The band of the O-H stretch of weakly hydrogen-bonded OH bonded to two Hf (the higher in wavenumber of 2 such; 2 modes per cell) at the reacting site after the step O-H* + HfCl4 → O-HfCl3* + HCl on amorphous HfO₂ surface with 6.7 OH groups per nm² (A_cell = 1.2 nm²) was studied in r2SCAN+rVV10 (remark: not checked against measurements; one small patch, and a learned potential made the glass; the product may have lower forms), where its IR band intensity per simulation cell (electric field along the surface normal) equals 58 km/mol.
Within r2SCAN+rVV10, the band of the bend of CH bonded to two C and Ru (mixed with the rock of CH2 bonded to two C; the 4th highest in wavenumber of 5 such; 8 modes per cell) at the reacting site after the step Ru(EtCp)2 → C14H17Ru* + H* (Ru(EtCp)2 dissociates at a C-H bond of an ethyl's CH3) on clean Ir(111) surface (A_cell = 1.0 nm²) (remark: not checked against measurements; the product may have lower forms) is found to have an IR band intensity per simulation cell (electric field along the surface normal) of 8.0 km/mol.
Within DFT (PBEsol), the band of the bend of CH bonded to two C and Ru (mixed with the C-C stretch of CH bonded to two C and Ru; bend of CH bonded to two C and two Ru; the 3rd highest in wavenumber of 6 such; 2 modes per cell) at the reacting site before the step C5H5* → C5H4* + H* (earlier: Cp is adsorbed alone) on clean Ru(0001) surface (A_cell = 1.0 nm²) (remark: not checked against measurements) is found to have an IR band intensity per simulation cell (electric field along the surface normal) of 0.5 km/mol.
The band of the scissor of SiH2 bonded to two O (one mode per cell) at the reacting site after the step O-H* + O-SiH2(NEt2)* → (O)2SiH2* + HNEt2 (earlier: SiH2(NEt2)2 binds at O-H and loses NEt2 as HNEt2) on amorphous InGaZnO4 with 6.9 OH per nm² (1.2 nm² cell) was studied in rev-vdW-DF2 (remark: not checked against measurements; one small patch, and a learned potential made the glass; the product may have lower forms), where its IR band intensity per simulation cell (electric field along the surface normal) equals 44 km/mol.
The band of the Si-O stretch of O bonded to Hf and Si (mixed with the Hf-O stretch of O bonded to Hf and Si; one mode per cell) at the reacting site before the step O-Hf(C5H5)2Cl* + H2O → O-Hf(C5H5)2(OH)* + HCl (earlier: HfCp2Cl2 binds at O-H and loses Cl as HCl) on α-cristobalite SiO₂(101) with a single-silanol density of 4.9 nm⁻² (A_cell = 1.6 nm²) was studied in DFT (PBEsol) (remark: not checked against measurements; rough, from few k-points), where its IR band intensity per simulation cell (sum over both field directions parallel to the surface) equals 3.8 km/mol.
The band of the antisymmetric C-H stretch of CH3 bonded to three Rh (2 modes per cell) at the reacting site after the step InMe3 → InMe2* + Me* on clean Rh(111) surface (A_cell = 1.0 nm²) was studied in rev-vdW-DF2 (remark: not checked against measurements; the product may have lower forms), where its IR band intensity per simulation cell (electric field along the surface normal) equals 0.0 km/mol.
The band of the bend of NH bonded to three Al (the 3rd highest in wavenumber of 4 such; 2 modes per cell) at the reacting site before the step N-H* + N-Hf(NH2)3* → (N)2Hf(NH2)2* + NH3 (earlier: HfCl4 binds at N-H and loses Cl as HCl, then NH3 replaces the grafted group's Cl with NH2, releasing HCl (three times)) on (10-10) surface of AlN with one NH₂ group bonded to each outermost aluminum and one hydrogen atom to each outermost nitrogen (A_cell = 0.9 nm²) was studied in r2SCAN+rVV10 (remark: not checked against measurements), where its IR band intensity per simulation cell (electric field along the surface normal) equals 38 km/mol.
Within r2SCAN+rVV10, the band of the bend of CH bonded to two C and Hf (the 5th highest in wavenumber of 6 such; 2 modes per cell) at the reacting site after the step HfCp(NMe2)3 → Hf(C5H5)(NMe2)2* + NMe2* on p(2×2) buckled-dimer reconstruction of clean Si(100) (A_cell = 1.2 nm²) (remark: not checked against measurements; the product may have lower forms) is found to have an IR band intensity per simulation cell (electric field along the surface normal) of 0.4 km/mol.
The band of the bend of OH bonded to two Al (mixed with the bend of OH bonded to two Al and Hf; the lower in wavenumber of 2 such; one mode per cell) at the reacting site after the step O-H* + HfBr4 → O-HfBr3* + HBr on hydroxylated α-Al₂O₃(0001) surface with 15.3 bridging OH groups per nm² (A_cell = 1.4 nm²) was studied in r2SCAN+rVV10 (remark: not checked against measurements; the product may have lower forms), where its IR band intensity per simulation cell (electric field along the surface normal) equals 22 km/mol.
The band of the rock of CH3 bonded to N (the 3rd highest in wavenumber of 3 such; one mode per cell) at the reacting site after the step SiMe3(NMe2) → SiMe3* + NMe2* on bare GaN(10-10) (1.0 nm² cell) was studied in DFT (PBEsol) (remark: not checked against measurements; the product may have lower forms; rough, from few k-points), where its IR band intensity per simulation cell (sum over both field directions parallel to the surface) equals 0.9 km/mol.
The band of the symmetric Mo-C stretch of CH bonded to two C and two Mo (mixed with the Mo-C stretch of CH bonded to two C and Mo; skeletal bend at CH bonded to two C and two Mo; one mode per cell) at the reacting site before the step C5H5* → C5H4* + H* (earlier: Cp is adsorbed alone) on bare Mo(110) (1.1 nm² cell) was studied in DFT (PBEsol) (remark: not checked against measurements), where its IR band intensity per simulation cell (electric field along the surface normal) equals 0.2 km/mol.
Within r2SCAN+rVV10, the band of the skeletal bend at Mo bonded to Cl, two O and S (one mode per cell) at the reacting site after the step S-H* + MoO2Cl2 → S-MoO2Cl* + HCl on zinc-blende ZnS(110), with one H2S for each top Zn, a third of them split into SH and H (1.2 nm² cell) (remark: not checked against measurements; the product may have lower forms) is found to have an IR band intensity per simulation cell (electric field along the surface normal) of 0.0 km/mol.
The band of the rock of CH3 bonded to Si (mixed with the antisymmetric Si-C stretch of CH3 bonded to Si; the lower in wavenumber of 2 such; 2 modes per cell) at the reacting site after the step O-H* + SiMe3(NMe2) → O-SiMe3* + HNMe2 on hydroxylated m-ZrO₂(-111) with 4.5 bridging OH/nm² (A_cell = 1.3 nm²) was studied in DFT (PBEsol) (remark: not checked against measurements; the product may have lower forms; rough, from few k-points), where its IR band intensity per simulation cell (sum over both field directions parallel to the surface) equals 120 km/mol.
Within rev-vdW-DF2, the band of the rock of CH2 bonded to C and Si (mixed with the rock of CH2 bonded to two C; one mode per cell) at the reacting site after the step N-H* + Si(nPr)(OMe)3 → N-Si(nPr)(OMe)2* + MeOH on β-Si3N4(0001) with 6.0 NH2 and 6.0 NH per nm² (1.5 nm² cell) (remark: not checked against measurements; the product may have lower forms) is found to have an IR band intensity per simulation cell (electric field along the surface normal) of 2.6 km/mol.
Within r2SCAN+rVV10, the band of the Mo-O stretch of O bonded to two Ga and Mo (mixed with the Ga-O stretch of O bonded to two Ga and Mo; skeletal bend at Ga bonded to five O; one mode per cell) at the reacting site after the step MoO2Cl2 → MoO2Cl* + Cl* on bare β-Ga2O3(010) (1.4 nm² cell) (remark: not checked against measurements; other bonds also changed, which the equation doesn't show; the product may have lower forms) is found to have an IR band intensity per simulation cell (electric field along the surface normal) of 17 km/mol.
The band of the N-C stretch of CH2 bonded to C and N (mixed with the C-C stretch of CH3 bonded to C; the lower in wavenumber of 2 such; one mode per cell) at the reacting site after the step Si-H* + Hf(NEtMe)4 → Si-Hf(NEtMe)3* + HNEtMe on H-saturated Si₀.₅Ge₀.₅(100)-(2×1) with one H per dimerized surface atom (A_cell = 1.2 nm²) was studied in DFT (PBEsol) (remark: not checked against measurements; one random arrangement of the alloy; the product may have lower forms), where its IR band intensity per simulation cell (electric field along the surface normal) equals 0.7 km/mol.
Within rev-vdW-DF2, the band of the umbrella of CH3 bonded to C (mixed with the scissor of CH2 bonded to C and Ru; C-C stretch of CH2 bonded to C and Ru; the lower in wavenumber of 2 such; one mode per cell) at the reacting site after the step Ru(dmbd)(CO)3 → Ru(dmbd)(CO)2* + CO* (dmbd = 2,3-dimethylbutadiene) on clean W(110) surface (A_cell = 1.1 nm²) (remark: not checked against measurements; the product may have lower forms) is found to have an IR band intensity per simulation cell (electric field along the surface normal) of 0.1 km/mol.
Within rev-vdW-DF2, the band of the Hf-O stretch of OH bonded to Hf and La (one mode per cell) at the reacting site after the step O-HfCl3* + H2O → O-HfCl2(OH)* + HCl (earlier: HfCl4 binds at O-H and loses Cl as HCl) on hydroxyl-terminated hexagonal La₂O₃(0001) with a surface OH density of 10.0 nm⁻² (A_cell = 1.2 nm²) (remark: not checked against measurements; one of several forms of this termination; the product may have lower forms; less sure, as it couples to atoms that were held) is found to have an IR band intensity per simulation cell (electric field along the surface normal) of 8.1 km/mol.